Compound	Symmetry	System	Functional	Result
tetragonal Al4NiPtRu2	P4mm	In atom occupying a Ru lattice site (In_Ru) (14-fold site), on 1 of 8 sublattice sites	GGA-PBEsol	electronic density of states near the Fermi level (within about 0.4 eV) 0.338 states/eV per atom
rhombohedral Co3CuNi3	R3m	Pd atom occupying a Co lattice site (Pd_Co) (next to 9 Co and 3 Ni), 16.7% Pd doping	GGA-PBEsol	electronic density of states near the Fermi level (within about 0.4 eV) 1.146 states/eV per atom; spin polarization near the Fermi level -60.53 %; total magnetic moment per cell 12.02 μ_B; maximum local spin moment 1.739 μ_B
Chevrel-phase KMo6S8	-	Cl atom occupying a S lattice site (Cl_S) (3-fold site), on 1 of 16 sublattice sites	LDA	electronic density of states near the Fermi level (within about 0.4 eV) 0.561 states/eV per atom
hexagonal Ru3Ta	P6_3/mmc	neutral antisite Ta on the Ru sublattice (Ta_Ru), 24 atoms per supercell	HISS	electronic density of states near the Fermi level (within about 0.4 eV) 0.667 states/eV per atom
hexagonal MgRh6Si4	P-6m2	As atom occupying a Si lattice site (As_Si) (9-fold site), on 1 of 12 sublattice sites	r²SCAN-L	electronic density of states near the Fermi level (within about 0.4 eV) 0.381 states/eV per atom
trigonal SiTe	P-3m1	I atom occupying a Te lattice site (I_Te) (site 3 of 3), on 1 of 24 sublattice sites	HSE	electronic density of states near the Fermi level (within about 0.4 eV) 0.136 states/eV per atom
triclinic Co3Rh2Ru	P-1	-	r²SCAN	electronic density of states near the Fermi level (within about 0.4 eV) 1.096 states/eV per atom; spin polarization near the Fermi level -33.18 %; maximum local spin moment 2.089 μ_B
monoclinic Rh3Sn5Y2	P2_1	-	HSE	electronic density of states near the Fermi level (within about 0.4 eV) 0.334 states/eV per atom
HfNb2Mo3	P4/mmm	Ta substituting for Nb, 1 in 8	GGA-PBEsol	electronic density of states near the Fermi level (within about 0.4 eV) 1.007 states/eV per atom
cubic Zr	Fm-3m	substitutional Hf (Hf_Zr), on 1 of 27 sublattice sites	r²SCAN	electronic density of states near the Fermi level (within about 0.4 eV) 1.397 states/eV per atom
tetragonal CoRhSi2Sr	I-4m2	Ni atom occupying a Si lattice site (Ni_Si), on 1 of 10 sublattice sites	rVV10	electronic density of states near the Fermi level (within about 0.4 eV) 0.537 states/eV per atom
Y3Pt4Ge4	C2/m	-	vdW-DF2	electronic density of states near the Fermi level (within about 0.4 eV) 0.424 states/eV per atom
monoclinic Ag11Sr3	C2/m	La atom occupying a Sr lattice site (La_Sr) (16-fold site), on 1 of 6 sublattice sites	HISS	electronic density of states near the Fermi level (within about 0.4 eV) 0.303 states/eV per atom
Ag5Cu4	C2/m	-	GGA-PBEsol	electronic density of states near the Fermi level (within about 0.4 eV) 0.295 states/eV per atom
orthorhombic Al2Ta	Pnma	-	HISS	electronic density of states near the Fermi level (within about 0.4 eV) 0.301 states/eV per atom
tetragonal Al5FeHf	P4/mmm	Co atom occupying a Fe lattice site (Co_Fe), on 1 of 4 sublattice sites	HSEsol	electronic density of states near the Fermi level (within about 0.4 eV) 0.273 states/eV per atom